DFT results

Compound  Symmetry  System  Method  Remark  Result
α-cristobalite SiO$_2$(101) bearing 4.9 single silanol groups per nm²  -  one impact of a neutral 25 eV Ar atom, incident along the surface normal, on a trajectory passing 0.60 Å from the H atom 0.1 Å above the top and 1.31 Å from the O atom 0.3 Å below the top, substrate at 0 K, at the moment of maximum force on the projectile  PBEsol on r2SCAN geometries  not checked against measurements; one trajectory, not a mean  P.E. w.r.t. the resting slab and a non-interacting projectile 4.88 eV
Cu(P(CH3)3)Cp adsorbed on Al/Cu-terminated θ-CuAl2(101)  -  -  r2SCAN+rVV10//rev-vdW-DF2  the same calculation in rev-vdW-DF2 missed its lab check on binding energies; a bond is so stretched that an adsorbate may be little more than its pieces; some starts fell apart, so it may be short-lived  harmonic-oscillator adsorption free energy at 10 Pa, 200 °C -0.54 eV; harmonic-oscillator adsorption free energy at 10 Pa, 300 °C -0.26 eV; harmonic-oscillator adsorption free energy at 10 Pa, 400 °C 0.01 eV
interstitial oxygen near the interfaces of SiO$_2$ with the two polar faces of 4H-SiC (model 3)  -  2.8 Å from interface 1 on the amorphous SiO$_2$ side, Si face (0001) of 4H-SiC, q = 0: 2 Si bonds, q = -2: 2 Si bonds  DFT-HSE06  one site in one model  integrated spin density in charge state -2 0.00 Bohr magnetons; shortest bond length of the O atom, to Si, charge state -2 1.674 Å; IAO charge on the oxygen atom (q = -2) -0.95 e
zirconium silicate  I4$_1$/amd  O vacancy defect (v$_\text{O}$), total magnetic moment 0 μB for q = 0 and 1 μB for q = -1  DD-r2SCAN + one-dimensional multiphonon theory with HSE06 coupling  from an extrapolated curve; such values missed their lab check badly, and real capture can be far faster  σ$_n$(T = 300 K) for direct multiphonon capture of an electron at a defect of charge 0 2.6e-15 cm²